formula & symmetry & case & method & remark & result \\
\hline
hafnium zirconate & Pc, No. 7 & Hᵢ–Oᵢ pair, polar orthorhombic phase, Hf and Zr in alternate (001) planes, charge 0, spin 1/2, about C1 symmetry, nucleus: Zr with 8 O at 2.08 to 2.25 Å, 2.23 Å from the atom with the most spin & DD-PBE0 on HSE06 geometries & this charge is never the stable one; the isotropic part lacks core polarization & ⁹¹Zr anisotropic hyperfine coupling constant b (A∥ = a + 2b) 0.79 MHz \\
gaseous Mo(SiH2Cl)Cl3 & - & - & PBE0-D3(BJ)//ωB97X-D3(BJ) & the singlet is spin-contaminated, so the true gap may be twice this & singlet energy relative to the triplet 35.2 kJ/mol \\